First-principles data

monoclinic zirconium oxide (P21/c, no. 14), Cl_O-F_i pair, charge -1, spin 1/2, on the O site with 3 Zr at a mean 2.09 Å, about C1 symmetry, nucleus: Zr with 6 O at 2.12 to 2.30 Å and 1 Cl at 2.48 Å, with the most spin by DD-PBE0 on HSE06 geometries (remark: hardly checked against measurements for such a metal; much of the isotropic part may be the PAW potential's error; the isotropic part is numerically unsure by about 3 MHz; the orbital term is left out, and may be large; the isotropic part lacks core polarization) => isotropic component of the ⁹¹Zr hyperfine tensor 80.5 MHz